Computed values

Within PBE, a freestanding sheet of GaAsSe2Te (fixed ScAsSe2Te cell) (remark: doubtful) is found to have an ionization energy of 5.6 eV.

Within PBEsol, GeSi3 (P3m1) is found to have a lowest zone-centre optic mode frequency (negative when imaginary) of 80.40 cm^-1.

rutile hafnium dioxide (+3% strain applied along the [110] axis) was studied in HSE06@PBE, where its computed Eg^dir equals 5.713 eV. As measured, unstrained HfO2 (phase not stated) has a smallest direct gap of 5.9 eV.

WNbSSe3 (P3m1) was studied in LAK (remark: doubtful: it includes the strain energy of another functional's geometry), where its heat of formation equals -0.7 eV/atom.

A freestanding sheet of AlBN2 was studied in PBE0@PBE, where its computed energy band gap equals 5.3 eV.

Within PET-OMAD-S (machine-learned potential), Cs2TiCl4Br2 (Imm2) is found to have a cell volume per atom of 31 A^3/atom.

Within LDA, Sn4Ge3Si5 (Cm) (-1% biaxial strain parallel to (010)) is found to have a longest Si–X distance (X = first-shell neighbor) of 2.605 Å and a perpendicular strain ε⊥ along the (010) normal of 0.609 %.

Within PBEsol, TiCdLa2O6 (Fm-3m) is found to have a crystallographic density Dx of 6.750 g/cm^3, an average nearest-neighbour interatomic distance of 2.116 Å, a cell parameter a of 8.070 Å and an average of the 6 shortest interatomic distances from the Cd site of 2.132 Å.